Task: estimate the r²SCAN (VASP) result for C substituting for P at the (111) coherent twin boundary in boron phosphide (BP) in F-43m (a rotation twin, charge -1).
Answer: Bader charge of C (on the site nearest the fault plane) -1.9 e, shortest C-B distance (on the site nearest the fault plane) 1.714 Å, displacement of C off its site (on the site nearest the fault plane) 0.01 Å, Bader charge of C (far from the fault) -2.0 e, shortest C-B distance (far from the fault) 1.716 Å and displacement of C off its site (far from the fault) 0.00 Å

Q: What does DFT-r2SCAN give for an O atom (bonded to 2 In and 2 Zn; 3.05 Å from the defect) at interstitial H (charge -1; as a hydroxyl; nearest metals In at 2.6 Å, In at 2.6 Å, In at 2.6 Å, Ga at 2.7 Å and Zn at 2.9 Å) in amorphous In-Ga-Zn oxide (In:Ga:Zn = 5:1:6) (remark: not checked against measurements; a learned potential made the glass; it may ionize in a larger cell; metals trap two of the electrons, and in HSE06 such forms are almost never as stable as charge +1; includes a lasting rearrangement of the glass; without the cell's charged background, about 0.2 eV higher per unit of positive charge; with the core hole its sign may differ)?
A: The initial-state O 1s binding-energy shift (relative to its element's mean in the defect-free film) is 0.07 eV and the initial-state O 1s binding-energy shift (relative to the same atom without the defect) is 0.08 eV.

Q: What does HSE06 on r²SCAN geometries give for a Ga atom (bonded to 5 O; 3.90 Å from the defect) at an O vacancy holding one H (charge -1; as H on metal; the missing O was bonded to 3 Ga; nearest metals Ga at 1.6 Å, In at 2.2 Å, Ga at 2.3 Å, Ga at 2.9 Å and Ga at 3.4 Å) in amorphous In-Ga-O with In:Ga = 1:2 (remark: such values missed their lab check; a learned potential made the glass; metals trap two of the electrons, and in HSE06 such forms are almost never as stable as charge +1)?
A: The quadrupole coupling C_Q of ⁷¹Ga is 14.1 MHz.

Q: What does HSE06 on r²SCAN geometries give for an H atom (neighbours Ga at 1.60 Å (which has 4 O), Zn at 1.84 Å (3 O); nearest O at 2.80 and 2.81 Å) at an O vacancy holding one H (charge +1; as H on metal; the missing O was bonded to 2 Ga and 1 Zn; nearest metals Ga at 1.8 Å, Zn at 2.0 Å, Ga at 3.1 Å, Ga at 3.5 Å and Zn at 3.6 Å) in amorphous Ga-Zn-O with Ga:Zn = 1:1 (remark: such values missed their lab check, which had only other elements; a learned potential made the glass)?
A: The quadrupole coupling C_Q of ²H is 0.089 MHz and the field-gradient asymmetry η is 0.10.